Simulation summary

Compound  Symmetry  Case  Method  Remark  Result
Ga3Al3As2Sb4  Pmm2  -  LDA  -  calculated gap between filled and empty levels 0.060 eV
InGa4AsSb4  Cm  -  HSE06  -  calculated gap between filled and empty levels 0.466 eV
vacancy-ordered double perovskite Rb2TeI6  P4/mnc  neutral iodine-on-tellurium antisite defect, 36-atom cell  PBEsol  -  calculated gap between filled and empty levels 0.111 eV
rhombohedral LaGaO3  -  phosphorus-on-oxygen substitution, 4.17% P  DD-RSH-CAM  doubtful  calculated gap between filled and empty levels 2.004 eV
CaSn3S4  Cmmm  As substituting for S (next to 2 Ca and 4 Sn), 1 in 16  rev-vdW-DF2  -  calculated gap between filled and empty levels 0.000 eV
beryllium mercury telluride BeHg6Te7  R3  gallium-on-mercury substitution (site 1 of 2), 1 in 12  r2SCAN  -  calculated gap between filled and empty levels 0.000 eV
Pb4Sn3S5Se2  Cm  neutral Pb-on-Sn antisite (site 3 of 3), 42-atom cell  PBEsol  -  calculated gap between filled and empty levels 0.000 eV
indium sulfide In2S3  R-3c  antimony-on-sulfur substitution, 1 in 24  PBEsol  -  calculated gap between filled and empty levels 0.000 eV
stannite Cu2ZnGeSe4  I-42m  -  HSE06  -  calculated gap between filled and empty levels 0.847 eV
scandium indium aluminum nitride Sc4In3AlN8  Pmm2  neutral nitrogen monovacancy (site 3 of 6), 32-atom cell  SCAN0  -  calculated gap between filled and empty levels 0.000 eV
GeAs2Te4  R-3m  -  rev-vdW-DF2  -  calculated gap between filled and empty levels 0.184 eV
yttrium bismuth vanadium oxide YBiV2O8  I-4m2  hydrogen-on-oxygen substitution (site 2 of 2), 12.5% H  r2SCAN  -  calculated gap between filled and empty levels 1.016 eV
In2Al6AsSb7  P3m1  germanium-on-indium substitution (next to 3 As and 1 Sb), 1 in 6  PBEsol  -  calculated gap between filled and empty levels 0.000 eV
lithium barium niobium oxide Li2BaNb2O7  I4/mmm  neutral interstitial niobium, 24-atom cell  HSE06  -  calculated gap between filled and empty levels 0.000 eV
kesterite-type Cu2ZnSnSe4  -  -  HSE06  -  calculated gap between filled and empty levels 0.795 eV
Nb2Ga3Al3  P-4m2  neutral Ga-on-Nb antisite, 32-atom cell  HSE06  -  calculated gap between filled and empty levels 0.027 eV
Nb8As3P5  Amm2  oxygen-on-phosphorus substitution (site 4 of 4), 1 in 10  r2SCAN  -  calculated gap between filled and empty levels 0.000 eV
indium aluminum antimonide In7AlSb8  P1  lead-on-indium substitution (site 7 of 7), 1 in 14  r2SCAN+SOC  -  calculated gap between filled and empty levels 0.000 eV
CdHgSeTe  P-4m2  sulfur-on-tellurium substitution (next to 4 Hg), 1 in 8  PBEsol  -  calculated gap between filled and empty levels 0.000 eV
ilmenite-type LiNbO3  -  zinc-on-niobium substitution, 25% Zn  HSE06  -  calculated gap between filled and empty levels 1.874 eV; net spin moment of the cell 3 μB; largest spin moment on one atom 0.898 μB
Mo2VReTe8  Imm2  neutral Te vacancy (site 2 of 4), 24-atom cell  SCAN+rVV10  doubtful: the moment doesn't fit the electron count, so bands are partly filled on this k-mesh  calculated gap between filled and empty levels 0.000 eV
CdHgSTe  Pm  neutral mercury-on-cadmium antisite defect (next to 2 S and 2 Te), 24-atom cell  HSEsol+SOC  -  calculated gap between filled and empty levels 0.163 eV
In4TeSe2S  Pm  neutral indium-on-tellurium antisite defect (site 1 of 2), 32-atom cell  HSE06+D3(BJ)  -  calculated gap between filled and empty levels 0.000 eV
tungsten oxide WO3  P-42_1m  ruthenium-on-tungsten substitution, 1 in 8  DD-PBE0  -  calculated gap between filled and empty levels 1.145 eV; net spin moment of the cell 2 μB; largest spin moment on one atom 0.903 μB